Simulation summary

O dangling bond (backed by one Si) with F in place of the O near the interface of SiO2 on Si(001) (model 3), distance from interface 1 into the amorphous SiO₂: 5.4 Å by DFT (r2SCAN) (remark: one site in one model; not checked against measurements) → passivation reaction energy (negative if exothermic) exchanging atoms with F2 molecules and O2 molecules (Fermi level at mid-gap of Si) -3.00 eV